## amorphous InGaZnO4 of low density (4.75 g/cm³), Ga atom (bonded to 4 O; 3.71 Å from the defect) at interstitial H (charge -1; as H on metal; nearest metals In at 1.7 Å, Zn at 3.2 Å, Ga at 3.4 Å, Ga at 3.7 Å and Zn at 3.8 Å)
r2SCAN results
remark: not checked against measurements; a learned potential made the glass; usually not the lowest form at this charge; without the cell's charged background, about 0.2 eV higher per unit of positive charge; with the core hole its sign may differ
initial-state Ga 1s binding-energy shift (relative to its element's mean in the defect-free film): -0.35 eV
initial-state Ga 1s binding-energy shift (relative to the same atom without the defect): -0.20 eV